PBEsol run on trigonal SnGe4Si in P3m1 finished: bulk modulus = 64 GPa
PET-MAD-S 1.6 (machine-learned potential) run on hexagonal Sc2SbTe in P-6m2 finished: bulk modulus = 67 GPa
MACE-MPA-0 (machine-learned potential) run on orthorhombic TiCu5 in Cmmm finished: bulk modulus = 128 GPa
PBEsol run on orthorhombic Ti6NbMo2Ni3 in Cmmm (remark: doubtful: it relaxed to a cell whose proportions differ from the given one's by over 8%) finished: bulk modulus = 168 GPa
PBEsol run on cubic Ba2ZrPdO6 in Fm-3m finished: bulk modulus = 167 GPa
PET-MAD-S 1.6 (machine-learned potential) run on trigonal TlZnInCl6 in P312 finished: bulk modulus = 22 GPa
r2SCAN run on hexagonal Y2Ni2GeSi in P-6m2 (remark: doubtful: it relaxed to a cell whose proportions differ from the given one's by over 8%) finished: bulk modulus = 108 GPa
SevenNet-l3i5 (machine-learned potential) run on cubic CoAl2 in Fm-3m finished: bulk modulus = 104 GPa
PET-MAD-S 1.6 (machine-learned potential) run on hexagonal HfSiC2 in P6_3mc finished: bulk modulus = 161 GPa
rVV10 run on ZrTi2Se6 in P-3m1 finished: bulk modulus = 38 GPa
PET-OMat-S (machine-learned potential) run on Sc2Ni2GeSi in P-6m2 finished: bulk modulus = 118 GPa
MACE-MPA-0 (machine-learned potential) run on orthorhombic Ti5Cu in Cmmm (remark: doubtful: it relaxed to a cell whose proportions differ from the given one's by over 8%) finished: bulk modulus = 103 GPa
PBEsol run on trigonal Hf3Ta2NbC6 in P-3m1 finished: bulk modulus = 293 GPa
rVV10 run on trigonal Pt3Se4Te2 in P3m1 finished: bulk modulus = 57 GPa
PBEsol run on orthorhombic La2AlSi2 in Immm finished: bulk modulus = 76 GPa
HSE06 run on tetragonal YCuBC in P4/nmm finished: bulk modulus = 135 GPa
HSE06 run on rhombohedral Rb4CdP2 in R-3m finished: bulk modulus = 15 GPa
B3LYP+SOC run on tetragonal Rb2CdF2Br2 in I4/mmm finished: bulk modulus = 16 GPa
LDA run on CsTlK2I4 in P2/m finished: bulk modulus = 17 GPa
PET-MAD-S 1.6 (machine-learned potential) run on rhombohedral MgAl2B2O7 in R32 finished: bulk modulus = 118 GPa
rev-vdW-DF2 run on Ag2SnSe3 in Imm2 finished: bulk modulus = 44 GPa
PET-OMAD-S (machine-learned potential) run on Zr3CN2 in P-3m1 finished: bulk modulus = 229 GPa
PBEsol run on Hf2Nb2Ga in I4/mmm finished: bulk modulus = 142 GPa
rVV10 run on monoclinic SnGe5P6 in Cm finished: bulk modulus = 40 GPa